crystal  theory  remark  result
hexagonal NiAs(10-10) grown on cubic LiCl(100)  r²SCAN+rVV10  this method failed a lab check: work of separation  work of separation 0.28 J/m²
rhombohedral Al2O3(01-12) grown on rhombohedral RhF3(01-12)  r²SCAN+rVV10  -  work of separation 1.80 J/m²; shortest distance across 1.71 Å; interface dipole -1.95 eV